* 6-layer stack of H-MoTe2 in AbA BcB CaC AbA BcB CaC stacking, registry given bottom first, anions in caps: rev-vdW-DF2 (remark: not checked against measurements) lattice constant (fixed at the monolayer value) 3.523 Å, interlayer binding energy per unit area per interface 22.86 meV/Å², change in electrostatic potential from the bottom vacuum to the top vacuum -292.7 mV, out-of-plane polarization P_2D (positive upward) -2.592 pC/m
* CH3NHCCH2/Co(0001) adsorption system: rev-vdW-DF2 shortest C–Co bond length between adsorbate and surface 1.90 Å, shortest N–Co bond length between adsorbate and surface 2.08 Å, C–C bond distance in the adsorbate 1.43 Å, largest C-N bond length inside the adsorbate 1.47 Å
* atomic N adsorbed on Si-terminated hexagonal MoSi2(10-11): rev-vdW-DF2 net Bader charge of the adsorbate -1.91 e, ΔΦ_ads at an area of 1.07 nm² per adsorbate 0.07 eV, ω_max of the adsorbate (harmonic) 649 cm⁻¹
* surface reaction Ru(C2H5)Cl3_ads → Ru(C2H4)Cl3_ads + H_ads on single-crystal Ru(0001): rev-vdW-DF2 C-H bond length in the transition state (breaking bond) 1.58 Å, transition-state imaginary-mode wavenumber with immobile slab atoms, sign dropped 916 cm⁻¹, q_ads(TS), net Bader charge -1.15 e, E_ZPE(TS) − E_ZPE(IS) -0.19 eV